Simulation summary

Q: What does HSE give for NaGaTeO5 in C2/c, no. 15?
A: The calculated band gap is 3.70 eV.

Task: estimate the r²SCAN+rVV10 result for the rubidium potassium silver arsenide RbK3Ag2As2 in Pm, no. 6.
Answer: calculated band gap 1.44 eV

Task: estimate the r²SCAN+rVV10 result for Y4AuTe2Se in P2/m, no. 10.
Answer: calculated band gap 0.00 eV

Q: What does r²SCAN give for CoNi3Rh3 intermetallic in P6_3/m, no. 176?
A: The calculated band gap is 0.00 eV.

Experimentally, MnP4 (monoclinic 8-layer (8L), C2/c) has a band gap of 0.28 eV (single crystal, thermal gap, twice the resistivity activation energy, resistivity vs temperature).
Q: What does HSE give for 2-MnP4 in P-1?
A: The calculated band gap is 1.54 eV.

Q: What does HSE give for the platinum tin oxide Pt2SnO6 in C2/m, no. 12?
A: The calculated band gap is 3.26 eV.

Q: What does r²SCAN give for Y2Fe3Ir in P63/mmc?
A: The calculated band gap is 0.00 eV.

Task: estimate the HSE result for Fe(NH3)3F3 in P21/c.
Answer: calculated band gap 3.97 eV

Q: What does HSE give for DyCoO3 in Pnma (remark: 4f levels left out)?
A: The calculated band gap is 3.15 eV.

Task: estimate the r²SCAN result for the titanium manganese boride TiMn2B4 in Immm, no. 71.
Answer: calculated band gap 0.00 eV

Task: estimate the r²SCAN result for Zr3Ag5 intermetallic in P4/mmm, no. 123.
Answer: calculated band gap 0.00 eV

Q: What does r²SCAN give for La5Ni5Zn2 intermetallic in C2/m, no. 12?
A: The calculated band gap is 0.00 eV.

Task: estimate the r²SCAN result for Rb2Sn(IO3)6 in R-3, no. 148.
Answer: calculated band gap 3.71 eV

Task: estimate the HSE result for SrMgNi(PO4)2 in P-1, no. 2.
Answer: calculated band gap 5.40 eV

Task: estimate the HSE result for CrVO2Cl2 in Pmm2, no. 25.
Answer: calculated band gap 3.01 eV

Q: What does HSE give for palmierite (lead potassium sulfate)?
A: The calculated band gap is 6.06 eV.